Computed values

When a single Cu adatom on Si(111), with one H on each top Si atom is calculated with rev-vdW-DF2 (remark: the same calculation in r2SCAN+rVV10 missed its lab check on barriers; the adatom is metastable, as it's lower once it enters or rearranges the surface), the adatom migration barrier for hopping in the most favourable direction is 0.066 eV.
We ran scalar-relativistic Hartree-Fock on a pair of neutral Ca and Tl atoms in vacuum (lowest electronic state found, relative to the separate atoms) (remark: not checked against measurements; lacks spin-orbit coupling, which matters here) and found that its interaction energy ΔE_int at 2.8 Å is 0.261 eV.
When Ta at the coincidence interface of Ru(0001) with Ta-terminated WC-type TaN(0001) (one solute atom per 1.01 nm², matched at 16:13 surface cells, rotated by 13.9°, TaN strained by 2.2% and 2.2%) is calculated with DFT-r2SCAN (remark: not checked against measurements; an idealized interface, with no sites tried inside the TaN), the lowest segregation energy, referenced to a substitutional site in bulk Ru (negative values favour segregation) is -0.21 eV.
We ran HSE06 on r²SCAN geometries on an O atom (bonded to 3 In; to 3 In and 1 Zn without the defect; 2.02 Å from the defect) at an O vacancy (charge +2; the missing O was bonded to 2 In and 2 Zn; nearest metals In at 2.0 Å, Zn at 2.4 Å, In at 2.5 Å, Zn at 3.2 Å and Zn at 3.3 Å) in amorphous In-Ga-Zn oxide (In:Ga:Zn = 1:1:2) (remark: such values missed their lab check; a learned potential made the glass; includes a lasting rearrangement of the glass) and found that its ¹⁷O quadrupole coupling constant (C_Q) is 6.15 MHz.
We ran r²SCAN on r²SCAN+rVV10 geometries on reacted GeH4 (split into GeH (on W) and 3 × H (on W)) on bare W(110) slab (coverage 0.88 per nm²) (remark: other products may be lower) and found that its work function after adsorption is 4.77 eV.
When Sc-Nb co-doped m-ZrO2 (P21/c), 6.25 cat% Sc and 6.25 cat% Nb (stress-free, one quasi-random Zr28Sc2Nb2O64 cell) is calculated with r²SCAN+rVV10, the crystallographic density is 5.760 g/cm3 and the effective polar phonon frequency is 346 cm⁻¹.
We ran LAK on r²SCAN geometries on an O atom (bonded to 1 In and 2 Zn; 2.90 Å from the defect) at an O vacancy holding one H (charge -1; as H on metal; the missing O was bonded to 1 In, 1 Ga and 2 Zn; nearest metals Ga at 1.9 Å, Zn at 2.1 Å, In at 2.3 Å, Ga at 2.4 Å and Zn at 2.5 Å) in a-InGaZnO4 (cooling rate 270 K/ps) (remark: such values missed their lab check; a learned potential made the glass; metals trap two of the electrons, and in HSE06 such forms are almost never as stable as charge +1) and found that its ¹⁷O quadrupole coupling constant (C_Q) is 2.52 MHz.
We ran DFT-r2SCAN on Na on Al's site in TiAl3 [I4/mmm] (the lowest of the inequivalent sites, rich limits set by the pure elements or spontaneous vacancies, ignoring other compounds) (remark: not checked against measurements) and found that its defect formation energy of dissolved Na, Ti-rich chemical potentials, bulk Na reference is 2.09 eV and its defect formation energy of dissolved Na, Al-rich chemical potentials, bulk Na reference is 2.67 eV.
We ran optB88-vdW//rev-vdW-DF2 on c-CCHCHCHCH on Al3Sc(111) with mixed Al/Sc termination (remark: the same calculation in rev-vdW-DF2 missed its lab check) and found that its reaction energy of formation from gaseous CH4 and gaseous H2 is 4.85 eV.
We ran r²SCAN-D4/SMD//B3LYP-D4 with no outer waters and a literature proton hydration energy on the aqueous equilibrium [Ir(OH)5(H2O)]²⁻ ⇌ [Ir(OH)6]³⁻ + H⁺ (remark: the same calculation in ωB97M-V/SMD missed its lab check; the method's mean absolute error on like measurements is 4.0 log units) and found that its acid dissociation constant (pKa) at 25 °C is 17.3.
We ran rev-vdW-DF2//r²SCAN+rVV10 on the etch step (*N)2(*NH)SiCl + H2O(g) → (*N)2(*NH)Si(OH) + HCl(g) (H2O replacing Cl) on (0001)-oriented β-Si3N4 capped with Cl and NH at respective areal densities of 6.0 and 6.0 per nm² (1.50 nm² cell) (remark: r2SCAN+rVV10 missed its lab check on barriers) and found that its ΔE‡ relative to the adsorbed reactants is 1.25 eV, its E_TS (relative to separated reactants) is 1.10 eV, its reverse activation energy relative to the adsorbed products is 1.57 eV and its effective barrier (largest energy rise from an earlier to a later state along the pathway, including desorption) is 1.25 eV.
When orthorhombic Ni3Lu2Si5 [Ibam, orthorhombic] (r2SCAN structure, axes c < a < b) is calculated with r²SCAN + Boltzmann transport with a constant relaxation time (remark: this method missed its lab check on Hall coefficients for a constant mean free path), the ordinary low-field Hall coefficient R_H for B ∥ a at 295 K (negative for electrons) is 10.1 ×10⁻¹⁰ m³/C, the normal Hall coefficient at 295 K (low field along b, negative for n-type conduction) is 9.34 ×10⁻¹⁰ m³/C, the ordinary Hall coefficient R_0 in the low-field limit (T = 295 K, H ∥ c, negative for electrons) is 13.7 ×10⁻¹⁰ m³/C and the 295 K ordinary Hall coeff. (low field, avg. over directions, − for electrons, + for holes) is 11.0 ×10⁻¹⁰ m³/C.
When the aqueous cleavage of the Si-Si bond of Si(SiH3)(CH3)(OH)-SiH3 (a cluster model of silicon with carbon) by F⁻ (3 further explicit waters, etchant at 1 mol/L, associative path) is calculated with DLPNO-CCSD(T)/CBS//B3LYP-D4 plus ωB97M-V/SMD solvation (remark: this method missed its lab check), the largest free energy barrier at 25 °C measured from the reactants or any preceding minimum is 65.6 kJ mol⁻¹ and the base-10 logarithm of the per-bond Eyring rate in s⁻¹ at 25 °C and an etchant concentration of 1 mol L⁻¹ is 1.3.
We ran PBEsol ΔSCF on HSE06 geometries on the mean line of the regular N atoms inside the Al0.5Ga0.5N in a stack of Al0.5Ga0.5N grown pseudomorphically on GaN(0001) (remark: one small model of the interface; the alloy is an ordered stand-in; includes this model's interface dipole) and found that its N 1s BE shift (reference: mean peak position inside the GaN) is -0.13 eV.
When an O atom (bonded to 2 In and 1 Zn; to 3 In and 1 Zn without the defect; 3.67 Å from the defect) at interstitial H (charge -1; as a hydroxyl; nearest metals Zn at 2.5 Å, Zn at 2.6 Å, Ga at 2.7 Å, In at 2.8 Å and Ga at 3.0 Å) in non-crystalline In–Ga–Zn oxide with [In]:[Ga]:[Zn] = 2:1:1 is calculated with HSE06 on r²SCAN geometries (remark: such values missed their lab check; a learned potential made the glass; the structure isn't a minimum in HSE06; metals trap two of the electrons, and in HSE06 such forms are almost never as stable as charge +1; includes a lasting rearrangement of the glass), the ¹⁷O quadrupole coupling constant (C_Q) is -2.63 MHz.
We ran r²SCAN+rVV10 on the reaction Si-N + NH3 → Si-NH2 + H-N of one molecule with one Si-N bond in hydrogenated amorphous silicon carbon nitride (SiCN:H) with 39 at.% H (model composition Si36N22C28H54) (mean over 3 typical bonds) (remark: barely checked against measurements; the glass is a bond-switching model; probably about 0.2 eV too low, to judge by coupled cluster on molecules; at some sites the attacked bond doesn't fully break; at some sites a higher saddle may lie on the way) and found that its E(TS) − E(free molecule) − E(empty glass) is 2.31 eV and its reaction barrier measured from the molecule's most stable state beside the bond is 2.49 eV.